DFT results

1. single Au atom adsorbed on Rh(110): RPBE (remark: the same calculation in r2SCAN+rVV10 missed its lab check on metal adatoms) atomic adsorption energy with respect to the isolated atom (negative means binding) -2.926 eV
2. a single Ag adatom on Ir(111) under 1.5% of biaxial compression: r2SCAN+rVV10 (remark: this method missed its lab check on metal adatoms) atomic adsorption energy with respect to the isolated atom (negative means binding) -2.941 eV
3. isolated Co adatom on Cu(111) whose top layer contains Sb at a fraction of 1/4: DFT-PBEsol (remark: the same calculation in r2SCAN+rVV10 missed its lab check on metal adatoms; the added element's arrangement is assumed) atomic adsorption energy with respect to the isolated atom (negative means binding) -3.222 eV
4. isolated ruthenium adatom on the (111) surface of gold subjected to 3% tensile biaxial strain: RPBE (remark: the same calculation in r2SCAN+rVV10 missed its lab check on metal adatoms; the adatom is metastable, as it's lower once it enters or rearranges the surface) atomic adsorption energy with respect to the isolated atom (negative means binding) -2.785 eV
5. single W atom adsorbed on Ag(100): RPBE (remark: the same calculation in r2SCAN+rVV10 missed its lab check on metal adatoms) atomic adsorption energy with respect to the isolated atom (negative means binding) -2.184 eV
6. single Hf atom adsorbed on W(211): DFT-PBEsol (remark: the same calculation in r2SCAN+rVV10 missed its lab check on metal adatoms) atomic adsorption energy with respect to the isolated atom (negative means binding) -7.719 eV